Calculated properties

Calculations on an O atom (of a hydroxyl; neighbours Zn at 2.02 Å (which has 4 O), Ga at 2.10 Å (5 O), Zn at 2.28 Å (3 O); H at 0.967 Å; 0.97 Å from the defect) at interstitial H (charge -1; as a hydroxyl; nearest metals Zn at 2.3 Å, Zn at 2.5 Å, Ga at 2.6 Å, Ga at 2.6 Å and Zn at 2.7 Å) in amorphous In-Ga-Zn oxide (In:Ga:Zn = 1:3:6) with r²SCAN (remark: not checked against measurements; a learned potential made the glass; it may ionize in a larger cell; metals trap two of the electrons, and in HSE06 such forms are almost never as stable as charge +1; without the cell's charged background, about 0.2 eV higher per unit of positive charge; with the core hole its sign may differ) yield an O 1s binding energy shift in the initial-state approximation, relative to the O mean in the pristine film of 0.55 eV and an initial-state ΔBE(O 1s) vs. the same atom without the defect of 0.72 eV. Calculations on an O atom (bonded to 3 Ga; 2.98 Å from the defect) at an O vacancy (charge +2; the missing O was bonded to 3 Ga; nearest metals Ga at 1.6 Å, Ga at 2.1 Å, Ga at 2.2 Å, Ga at 3.1 Å and Ga at 3.3 Å) in amorphous Ga2O3 with r²SCAN (remark: not checked against measurements; a learned potential made the glass; includes a lasting rearrangement of the glass; without the cell's charged background, about 0.2 eV higher per unit of positive charge; with the core hole its sign may differ) yield an O 1s binding energy shift in the initial-state approximation, relative to the O mean in the pristine film of -0.15 eV and an initial-state ΔBE(O 1s) vs. the same atom without the defect of 0.39 eV. With r²SCAN, we obtain for an O atom (neighbours Zn at 1.88 Å (which has 3 O), Zn at 1.99 Å (4 O), In at 2.25 Å (6 O), In at 2.53 Å (5 O); 2.4 Å from the defect) at an O vacancy (charge +2; the missing O was bonded to 1 Ga and 3 Zn; nearest metals Zn at 2.1 Å, Zn at 2.3 Å, Ga at 2.9 Å, Zn at 2.9 Å and Zn at 3.4 Å) in amorphous In-Ga-Zn oxide (In:Ga:Zn = 1:1:2) (remark: not checked against measurements; a learned potential made the glass; without the cell's charged background, about 0.2 eV higher per unit of positive charge; with the core hole its sign may differ) an O 1s binding energy shift in the initial-state approximation, relative to the O mean in the pristine film of 0.69 eV and an initial-state ΔBE(O 1s) vs. the same atom without the defect of 0.69 eV. With r²SCAN, we obtain for an O atom (bonded to 2 Ga and 1 Zn; 3.83 Å from the defect) at interstitial H (charge -1; as H on metal; nearest metals Ga at 1.6 Å, Zn at 1.8 Å, Ga at 2.9 Å, Ga at 3.2 Å and Zn at 3.2 Å) in amorphous Ga-Zn oxide (Ga:Zn = 2:1) (remark: not checked against measurements; a learned potential made the glass; usually not the lowest form at this charge; without the cell's charged background, about 0.2 eV higher per unit of positive charge; with the core hole its sign may differ) an O 1s binding energy shift in the initial-state approximation, relative to the O mean in the pristine film of -0.25 eV and an initial-state ΔBE(O 1s) vs. the same atom without the defect of 0.00 eV. Calculations on an O atom (bonded to 1 In and 3 Zn; 2.86 Å from the defect) at interstitial H (charge +1; as a hydroxyl; nearest metals Zn at 2.3 Å, Zn at 2.4 Å, In at 2.5 Å, In at 2.7 Å and Zn at 2.9 Å) in amorphous In-Zn oxide (In:Zn = 1:5) with r²SCAN (remark: not checked against measurements; a learned potential made the glass; without the cell's charged background, about 0.2 eV higher per unit of positive charge; with the core hole its sign may differ) yield an O 1s binding energy shift in the initial-state approximation, relative to the O mean in the pristine film of 0.02 eV and an initial-state ΔBE(O 1s) vs. the same atom without the defect of 0.24 eV. Calculations on an O atom (bonded to 1 In, 1 Ga and 2 Zn; 3.30 Å from the defect) at an O vacancy (charge 0; the missing O was bonded to 1 In, 1 Ga and 1 Zn; nearest metals Ga at 1.7 Å, Zn at 1.7 Å, In at 2.9 Å, Ga at 3.1 Å and Ga at 3.2 Å) in amorphous In-Ga-Zn oxide (In:Ga:Zn = 1:2:1) with r²SCAN (remark: not checked against measurements; a learned potential made the glass; includes a lasting rearrangement of the glass; with the core hole its sign may differ) yield an O 1s binding energy shift in the initial-state approximation, relative to the O mean in the pristine film of 0.19 eV and an initial-state ΔBE(O 1s) vs. the same atom without the defect of 0.06 eV. Calculations on an O atom (neighbours Ga at 1.80 Å (which has 4 O), Ga at 1.81 Å (4 O); 3.35 Å from the defect) at an O vacancy (charge 0; the missing O was bonded to 3 Ga; nearest metals Ga at 1.5 Å, Ga at 1.7 Å, Ga at 2.4 Å, Ga at 3.1 Å and Ga at 3.4 Å) in Ga-Zn-O in the amorphous phase (Ga:Zn at. ratio 5:1) with r²SCAN (remark: not checked against measurements; a learned potential made the glass; with the core hole its sign may differ) yield an O 1s binding energy shift in the initial-state approximation, relative to the O mean in the pristine film of -0.69 eV and an initial-state ΔBE(O 1s) vs. the same atom without the defect of -0.67 eV. Calculations on an O atom (bonded to 3 Ga; 3.91 Å from the defect) at an O vacancy holding one H (charge +1; as H on metal; the missing O was bonded to 3 Ga; nearest metals Ga at 1.9 Å, Ga at 2.2 Å, Ga at 2.5 Å, Ga at 3.4 Å and Ga at 3.4 Å) in In-Ga-O in the amorphous phase (In:Ga at. ratio 1:5) with r²SCAN (remark: not checked against measurements; a learned potential made the glass; includes a lasting rearrangement of the glass; without the cell's charged background, about 0.2 eV higher per unit of positive charge; with the core hole its sign may differ) yield an O 1s binding energy shift in the initial-state approximation, relative to the O mean in the pristine film of -0.27 eV and an initial-state ΔBE(O 1s) vs. the same atom without the defect of -0.02 eV. With r²SCAN, we obtain for an O atom (bonded to 3 In; 2.57 Å from the defect) at an O vacancy holding two H (charge 0; as two H on metals; the missing O was bonded to 4 In; nearest metals In at 2.0 Å, In at 2.2 Å, In at 2.3 Å, In at 2.4 Å and In at 3.3 Å) in In2O3 with an amorphous structure (remark: not checked against measurements; a learned potential made the glass; with the core hole its sign may differ) an O 1s binding energy shift in the initial-state approximation, relative to the O mean in the pristine film of -0.02 eV and an initial-state ΔBE(O 1s) vs. the same atom without the defect of 0.50 eV. Calculations on an O atom (bonded to 3 In; 3.82 Å from the defect) at interstitial H (charge -1; as a hydroxyl; nearest metals Zn at 2.3 Å, In at 2.6 Å, Ga at 2.8 Å, In at 2.9 Å and Zn at 3.0 Å) in In-Ga-Zn oxide (amorphous, 5:1:3 metal atomic ratio) with r²SCAN (remark: not checked against measurements; a learned potential made the glass; it may ionize in a larger cell; metals trap two of the electrons, and in HSE06 such forms are almost never as stable as charge +1; without the cell's charged background, about 0.2 eV higher per unit of positive charge; with the core hole its sign may differ) yield an O 1s binding energy shift in the initial-state approximation, relative to the O mean in the pristine film of -0.39 eV and an initial-state ΔBE(O 1s) vs. the same atom without the defect of -0.15 eV. Calculations on an O atom (bonded to 2 Ga and 1 Zn; 1.67 Å from the defect) at interstitial H (charge +1; as a hydroxyl; nearest metals Ga at 2.5 Å, Ga at 2.6 Å, Ga at 2.6 Å, Zn at 2.7 Å and In at 2.8 Å) in In-Ga-Zn oxide (amorphous, 2:3:1 metal atomic ratio) with r²SCAN (remark: not checked against measurements; a learned potential made the glass; without the cell's charged background, about 0.2 eV higher per unit of positive charge; with the core hole its sign may differ) yield an O 1s binding energy shift in the initial-state approximation, relative to the O mean in the pristine film of 0.40 eV and an initial-state ΔBE(O 1s) vs. the same atom without the defect of 0.46 eV. With r²SCAN, we obtain for an O atom (bonded to 2 In and 1 Ga; 3.90 Å from the defect) at interstitial H (charge -1; as a hydroxyl; nearest metals Ga at 2.4 Å, Ga at 2.5 Å, In at 2.5 Å, Ga at 3.3 Å and Ga at 3.5 Å) in In-Ga-Zn oxide (amorphous, 1:4:1 metal atomic ratio) (remark: not checked against measurements; a learned potential made the glass; the structure isn't a minimum in HSE06; metals trap two of the electrons, and in HSE06 such forms are almost never as stable as charge +1; includes a lasting rearrangement of the glass; without the cell's charged background, about 0.2 eV higher per unit of positive charge; with the core hole its sign may differ) an O 1s binding energy shift in the initial-state approximation, relative to the O mean in the pristine film of -0.48 eV and an initial-state ΔBE(O 1s) vs. the same atom without the defect of -0.35 eV. Calculations on an O atom (bonded to 1 In and 3 Zn; 3.33 Å from the defect) at interstitial H (charge -1; as a hydroxyl; nearest metals In at 2.6 Å, Zn at 2.7 Å, In at 2.7 Å, Zn at 2.9 Å and Zn at 2.9 Å) in In-Zn-O in the amorphous phase (In:Zn at. ratio 1:3) with r²SCAN (remark: not checked against measurements; a learned potential made the glass; it may ionize in a larger cell; metals trap two of the electrons, and in HSE06 such forms are almost never as stable as charge +1; includes a lasting rearrangement of the glass; without the cell's charged background, about 0.2 eV higher per unit of positive charge; with the core hole its sign may differ) yield an O 1s binding energy shift in the initial-state approximation, relative to the O mean in the pristine film of 0.22 eV and an initial-state ΔBE(O 1s) vs. the same atom without the defect of -0.06 eV. Calculations on an O atom (bonded to 2 In and 2 Zn; 3.59 Å from the defect) at an O vacancy with one H 2.2 Å away (charge -1; as H on metal; the missing O was bonded to 2 In and 2 Ga; the metals nearest to the vacant site are In at 1.5 Å, Zn at 1.7 Å, In at 2.3 Å, Ga at 2.8 Å and Ga at 3.7 Å) in amorphous In-Ga-Zn oxide (In:Ga:Zn = 4:2:3) with r²SCAN (remark: not checked against measurements; a learned potential made the glass; metals trap two of the electrons, and in HSE06 such forms are almost never as stable as charge +1; without the cell's charged background, about 0.2 eV higher per unit of positive charge; with the core hole its sign may differ) yield an O 1s binding energy shift in the initial-state approximation, relative to the O mean in the pristine film of -0.04 eV and an initial-state ΔBE(O 1s) vs. the same atom without the defect of -0.09 eV. With r²SCAN, we obtain for an O atom (bonded to 1 In, 2 Ga and 1 Zn; to 2 Ga and 1 Zn without the defect; 2.47 Å from the defect) at an O vacancy with one H 2.2 Å away (charge -1; as H on metal; the missing O was bonded to 1 Ga and 2 Zn; the metals nearest to the vacant site are Zn at 1.6 Å, Ga at 1.7 Å, Zn at 1.7 Å, Zn at 2.7 Å and Zn at 3.3 Å) in InGaZnO4 with an amorphous structure (remark: not checked against measurements; a learned potential made the glass; it may ionize in a larger cell; metals trap two of the electrons, and in HSE06 such forms are almost never as stable as charge +1; without the cell's charged background, about 0.2 eV higher per unit of positive charge; with the core hole its sign may differ) an O 1s binding energy shift in the initial-state approximation, relative to the O mean in the pristine film of 0.56 eV and an initial-state ΔBE(O 1s) vs. the same atom without the defect of 0.35 eV. Calculations on an O atom (bonded to 2 Ga and 2 Zn; 3.51 Å from the defect) at interstitial H (charge -1; as a hydroxyl; nearest metals Ga at 2.4 Å, Zn at 2.5 Å, In at 2.6 Å, Zn at 2.8 Å and Zn at 2.8 Å) in In-Ga-Zn oxide (amorphous, 1:3:2 metal atomic ratio) with r²SCAN (remark: not checked against measurements; a learned potential made the glass; metals trap two of the electrons, and in HSE06 such forms are almost never as stable as charge +1; without the cell's charged background, about 0.2 eV higher per unit of positive charge; with the core hole its sign may differ) yield an O 1s binding energy shift in the initial-state approximation, relative to the O mean in the pristine film of 0.27 eV and an initial-state ΔBE(O 1s) vs. the same atom without the defect of -0.14 eV. With r²SCAN, we obtain for an O atom (neighbours Ga at 1.85 Å (which has 5 O), Zn at 1.89 Å (4 O), Ga at 1.90 Å (5 O); 3.61 Å from the defect) at interstitial H (charge -1; as H on metal; nearest metals Zn at 1.7 Å, Ga at 1.7 Å, Zn at 2.7 Å, Zn at 3.0 Å and Zn at 3.1 Å) in Ga-Zn-O in the amorphous phase (Ga:Zn at. ratio 1:2) (remark: not checked against measurements; a learned potential made the glass; usually not the lowest form at this charge; without the cell's charged background, about 0.2 eV higher per unit of positive charge; with the core hole its sign may differ) an O 1s binding energy shift in the initial-state approximation, relative to the O mean in the pristine film of -0.36 eV and an initial-state ΔBE(O 1s) vs. the same atom without the defect of -0.42 eV. With r²SCAN, we obtain for an O atom (bonded to 3 In; 1.50 Å from the defect) at an O vacancy holding two H (charge +2; as one H on metal and a hydroxyl; the missing O was bonded to 4 In; nearest metals In at 2.2 Å, In at 2.2 Å, In at 2.2 Å, In at 2.7 Å and In at 3.8 Å) in amorphous In-Ga oxide (In:Ga = 3:1) (remark: not checked against measurements; a learned potential made the glass; without the cell's charged background, about 0.2 eV higher per unit of positive charge; with the core hole its sign may differ) an O 1s binding energy shift in the initial-state approximation, relative to the O mean in the pristine film of 0.35 eV and an initial-state ΔBE(O 1s) vs. the same atom without the defect of 0.76 eV. With r²SCAN, we obtain for an O atom (neighbours Zn at 1.91 Å (which has 4 O), Zn at 1.94 Å (5 O), In at 2.07 Å (5 O), In at 2.34 Å (6 O)) in In-Zn-O in the amorphous phase (In:Zn at. ratio 5:1) (undefected host, quenched structure no. 5) (remark: not checked against measurements; a learned potential made the glass) an O 1s binding energy shift in the initial-state approximation, relative to the O mean in the pristine film of -0.01 eV. With r²SCAN, we obtain for an O atom (bonded to 1 In and 2 Ga; 3.39 Å from the defect) at an O vacancy (charge +2; the missing O was bonded to 1 In and 3 Ga; nearest metals Ga at 1.8 Å, Ga at 2.3 Å, In at 2.8 Å, Ga at 3.2 Å and Ga at 3.5 Å) in amorphous In-Ga oxide (In:Ga = 1:2) (remark: not checked against measurements; a learned potential made the glass; without the cell's charged background, about 0.2 eV higher per unit of positive charge; with the core hole its sign may differ) an O 1s binding energy shift in the initial-state approximation, relative to the O mean in the pristine film of 0.21 eV and an initial-state ΔBE(O 1s) vs. the same atom without the defect of -0.14 eV. Calculations on an O atom (bonded to 3 In; 2.98 Å from the defect) at interstitial H (charge -1; as a hydroxyl; nearest metals Zn at 2.6 Å, In at 2.9 Å, In at 2.9 Å, Ga at 3.0 Å and In at 3.1 Å) in In-Ga-Zn oxide (amorphous, 3:1:1 metal atomic ratio) with r²SCAN (remark: not checked against measurements; a learned potential made the glass; it may ionize in a larger cell; metals trap two of the electrons, and in HSE06 such forms are almost never as stable as charge +1; without the cell's charged background, about 0.2 eV higher per unit of positive charge; with the core hole its sign may differ) yield an O 1s binding energy shift in the initial-state approximation, relative to the O mean in the pristine film of -0.09 eV and an initial-state ΔBE(O 1s) vs. the same atom without the defect of 0.06 eV. Calculations on an O atom (bonded to 2 Ga and 1 Zn; 3.95 Å from the defect) at interstitial H (charge -1; as H on metal; nearest metals Zn at 1.6 Å, Zn at 1.7 Å, Zn at 2.8 Å, Zn at 3.1 Å and Zn at 3.2 Å) in Ga-Zn-O in the amorphous phase (Ga:Zn at. ratio 1:5) with r²SCAN (remark: not checked against measurements; a learned potential made the glass; usually not the lowest form at this charge; includes a lasting rearrangement of the glass; without the cell's charged background, about 0.2 eV higher per unit of positive charge; with the core hole its sign may differ) yield an O 1s binding energy shift in the initial-state approximation, relative to the O mean in the pristine film of 0.13 eV and an initial-state ΔBE(O 1s) vs. the same atom without the defect of 0.10 eV. With r²SCAN, we obtain for an O atom (bonded to 3 In and 1 Ga; 2.78 Å from the defect) at an O vacancy with one H 4.4 Å away (charge +1; as H on metal; the missing O was bonded to 1 In and 2 Ga; the metals nearest to the vacant site are Ga at 2.1 Å, Ga at 2.5 Å, In at 2.7 Å, In at 3.1 Å and Ga at 3.2 Å) in amorphous In-Ga oxide (In:Ga = 2:1) (remark: not checked against measurements; a learned potential made the glass; without the cell's charged background, about 0.2 eV higher per unit of positive charge; with the core hole its sign may differ) an O 1s binding energy shift in the initial-state approximation, relative to the O mean in the pristine film of 0.26 eV and an initial-state ΔBE(O 1s) vs. the same atom without the defect of 0.14 eV. With r²SCAN, we obtain for an O atom (bonded to 4 In; 3.68 Å from the defect) at an O vacancy (charge +2; the missing O was bonded to 4 In; nearest metals In at 2.1 Å, In at 2.4 Å, In at 2.4 Å, In at 2.7 Å and In at 3.6 Å) in amorphous In-Ga-Zn oxide (In:Ga:Zn = 10:1:1) (remark: not checked against measurements; a learned potential made the glass; without the cell's charged background, about 0.2 eV higher per unit of positive charge; with the core hole its sign may differ) an O 1s binding energy shift in the initial-state approximation, relative to the O mean in the pristine film of 0.10 eV and an initial-state ΔBE(O 1s) vs. the same atom without the defect of 0.00 eV.